| Crystal | Case | Method | Remark | Et − Ev (+4/+3), a-InGa3Zn2O8 [eV] |
|---|---|---|---|---|
| C on O's site near the interface of amorphous HfO2 on amorphous InGa3Zn2O8 | 6.8 Å into the amorphous InGa3Zn2O8 from interface 2 | TASK | one site in one model; one charge is only metastable; the glass itself may hold the carrier; includes a wider rearrangement of the stack; an unsure charge correction; its depth differs with its charge; the same calculation in HSE06 missed its lab check | 3.08 |
| N replacing O near the interface of an amorphous Al2O3 layer on amorphous InGa3Zn2O8 | 0.7 Å into the amorphous Al2O3 from interface 1, at a site bonded to 3 Al | HISS | one site in one model; a metastable level in HSE06; includes a wider rearrangement of the stack; not converged with the cell's size; an unsure charge correction; its depth differs with its charge; the same calculation in HSE06 missed its lab check | 3.16 |